* rhombohedral ordered Mg0.5Zn0.5Te (R-3m): PET-OMAD-S (machine-learned potential) atomic volume 24 Å³ per atom
* cubic KLaZrBiO6 (F-43m): MACE-MPA-0 (machine-learned potential) frequency of the lowest Γ-point optical mode (negative values denote imaginary frequencies) -258.9 cm⁻¹